{"compound": "rhombohedral Bi2Te2Se", "space_group": "#166", "system": "ultrathin sheet, 3-layer-thick film", "method": "PBE+D3(BJ)", "electron affinity [eV]": 4.64}
{"compound": "ZnSiCS", "system": "(11-20)-cut slab, around 8 Å in thickness, indices relative to the ordered structure's axes", "method": "DFT-PBE", "electron affinity [eV]": 4.01}
{"compound": "(001)-oriented scheelite-type YAsO4 surface", "system": "5.6 Å thin film", "method": "HSE06@PBE", "electron affinity [eV]": 2.90}
{"compound": "(11-20)-oriented rhombohedral Al4C3 surface", "space_group": "#166", "system": "6.7 Å thin film", "method": "WC", "electron affinity [eV]": 3.31}